Computed values

amorphous organosilicate dielectric (SiCOH) containing one -CH3 group per silicon atom (simulated as Si22C22O33H66), one CO molecule, at the limiting aperture of a single model cell, centered 1.75 Å from the closest atom of the undeformed glass, with a nearest contact of 2.43 Å from diffusant C to network H | PBE0-D3(BJ) on r2SCAN+rVV10 geometries (remark: not checked against measurements; the glass is a bond-switching model; what the saddle joins is unconfirmed; the top is approximate, as no saddle converged) | energy barrier for permeation from the gas phase to the highest saddle point on the most favourable path through the glass 0.05 eV | E_a for diffusion (highest transition state on the easiest route through the glass vs. the most stable site) 0.27 eV